First-principles data

IrPt in P-6m2 (3 + 3 superlattice) was studied in CHGNet 0.3.0 (machine-learned potential), where its V/N equals 15.1 Å^3/atom.
monoclinic Pb2HfTiN4 (lead hafnium titanium nitride) in Cm, No. 8 (1 + 1 superlattice) was studied in PBEsol0, where its calculated band gap Eg equals 3.44 eV.
trigonal Au6BrIP2Rb2 in P3m1, No. 156 (1 + 1 superlattice) was studied in PBE, where its formation energy from the elements equals -0.34 eV per atom.
A sheet of MoSe2 (two layers, parallel, Se over a hollow) was studied in HSE06@PBE (remark: doubtful), where its valence band maximum below the vacuum level equals 5.14 eV.
trigonal C4MoSi2W in P3m1, No. 156 (2 + 2 superlattice) was studied in LAK, where its density of electronic states g(E) within roughly 0.4 eV on either side of the Fermi level equals 0.361 states/eV per atom.
A 2D form of SSeW was studied in PBE+D3(BJ), where its cell parameter a equals 3.220 Å, its avg. NN distance rNN equals 2.455 Å and its vertical distance between the top and bottom atoms equals 3.264 Å.
Within PET-OMat-S (machine-learned potential), orthorhombic palladium monosilicide is found to have a formation energy from the elements of -0.53 eV per atom. Experimentally, PdSi (Pnma) has a formation enthalpy of -0.299 eV/atom (298 K).
tetragonal C2GeSn in P-4m2, No. 115 was studied in WC, where its calculated band gap Eg equals 1.26 eV.